Hf0.5Zr0.5O2(100) thin-film capacitor (tetragonal P42/nmc phase, Pt(110) electrodes, short-circuited), 8 cation planes thick, ordered alloy, clamped to the polar phase's lattice, pseudocubic indices, fourfold axis in the plane along the polar phase's long axis, fcc Pt strained to fit the film, abrupt single-domain model | PBEsol on r²SCAN+rVV10 geometries (remark: not checked against measurements; the electrode is strained by up to 5.7%; an electrode reconstructed) | out-of-plane electric field in the film (magnitude): 0.2 MV/cm
a shorted capacitor of polar (Pca21) Hf0.5Zr0.5O2 (111) between Ru(0001) electrodes, 6 cation planes thick, ordered alloy, hcp Ru strained to fit the film, abrupt single-domain model, polarization counted from cubic fluorite, with Nb in place of the metal of the electrode's first plane at its top interface, polarized away from the top interface | PBEsol on r²SCAN+rVV10 geometries (remark: not checked against measurements) | out-of-plane electric field in the film (negative if it opposes the polarization): 6.4 MV/cm
orthorhombic (Pca2_1) Hf0.5Zr0.5O2(001) ferroelectric capacitor with W(110) electrodes at zero bias, 8 cation planes thick, ordered alloy, bcc W strained to fit the film, abrupt single-domain model, polarization counted from cubic fluorite, with 1/2 O added for each outermost cation at its top interface, polarized toward the top interface | r²SCAN+rVV10 (remark: not checked against measurements) | out-of-plane electric field in the film (negative if it opposes the polarization): -0.2 MV/cm
orthorhombic (Pca2_1) HfO2(111) ferroelectric capacitor with Ru(0001) electrodes at zero bias, 6 cation planes thick, hcp Ru strained to fit the film, abrupt single-domain model, polarization counted from cubic fluorite, with 1/2 O added and 1/2 H added for each outermost cation at its top interface, polarized away from the top interface | LDA on r²SCAN+rVV10 geometries (remark: not checked against measurements) | out-of-plane electric field in the film (negative if it opposes the polarization): -1.2 MV/cm
shorted NbN/Hf0.5Zr0.5O2/NbN ferroelectric capacitor (Pca21 film, all layers (001)-oriented), 8 cation planes thick, ordered alloy, rock-salt NbN strained to fit the film, abrupt single-domain model, polarization counted from cubic fluorite | r²SCAN+rVV10 (remark: not checked against measurements; the electrode is strained by up to 6.6%; the film became distorted at an interface) | out-of-plane electric field in the film (negative if it opposes the polarization): -6.5 MV/cm
Pca2_1 Hf0.5Zr0.5O2(111) ferroelectric capacitor with Rh(111) electrodes under short-circuit boundary conditions, 6 cation planes thick, ordered alloy, fcc Rh strained to fit the film, abrupt single-domain model, polarization counted from cubic fluorite, with 1/2 O added and 1/2 H added for each outermost cation at its top interface, polarized toward the top interface | TASK on r²SCAN+rVV10 geometries (remark: not checked against measurements) | out-of-plane electric field in the film (negative if it opposes the polarization): 3.0 MV/cm
Pca2_1 Hf0.5Zr0.5O2(001) ferroelectric capacitor with Ni(001) electrodes under short-circuit boundary conditions, 10 cation planes thick, ordered alloy, fcc Ni strained to fit the film, abrupt single-domain model, polarization counted from cubic fluorite | r²SCAN+rVV10 (remark: not checked against measurements) | out-of-plane electric field in the film (negative if it opposes the polarization): 2.1 MV/cm
a shorted capacitor of wurtzite AlN (0001) between Pt(111) electrodes, 8 cation planes thick, fcc Pt strained to fit the film, single domain, with 1/3 O added for each outermost cation at its top interface, polarized toward the top interface | PBEsol on r²SCAN+rVV10 geometries (remark: not checked against measurements; an electrode reconstructed; an interface reacted) | out-of-plane electric field in the film (negative if it opposes the polarization): -6.9 MV/cm
orthorhombic (Pca2_1) Hf0.5Zr0.5O2(001) ferroelectric capacitor with Mo(110) electrodes at zero bias, 8 cation planes thick, ordered alloy, bcc Mo strained to fit the film, abrupt single-domain model, polarization counted from cubic fluorite, with Ti in place of all the outermost cations at its top interface, polarized away from the top interface | RPBE on r²SCAN+rVV10 geometries (remark: not checked against measurements) | out-of-plane electric field in the film (negative if it opposes the polarization): 2.2 MV/cm
zero-bias junction of FE Hf0.5Zr0.5O2(001) (Pca2_1) with Ta-terminated TaN(111) on both sides, 8 cation planes thick, ordered alloy, rock-salt TaN strained to fit the film, abrupt single-domain model, polarization counted from cubic fluorite, with 1/2 H added for each outermost cation at its top interface, polarized away from the top interface | TASK on r²SCAN+rVV10 geometries (remark: not checked against measurements) | out-of-plane electric field in the film (negative if it opposes the polarization): 6.0 MV/cm
orthorhombic (Pca2_1) Hf0.5Zr0.5O2(001) ferroelectric capacitor with Au(110) electrodes at zero bias, 8 cation planes thick, ordered alloy, fcc Au strained to fit the film, abrupt single-domain model, polarization counted from cubic fluorite | LDA on r²SCAN+rVV10 geometries (remark: not checked against measurements; the electrode is strained by up to 6.0%; an electrode reconstructed) | out-of-plane electric field in the film (negative if it opposes the polarization): 0.3 MV/cm
zero-bias junction of FE HfO2(001) (Pca2_1) with Ti-terminated TiN(111) on both sides, 8 cation planes thick, rock-salt TiN strained to fit the film, abrupt single-domain model, polarization counted from cubic fluorite, with 1/2 O removed and 1/2 F added for each outermost cation at its top interface, polarized toward the top interface | RPBE on r²SCAN+rVV10 geometries (remark: not checked against measurements) | out-of-plane electric field in the film (negative if it opposes the polarization): -0.6 MV/cm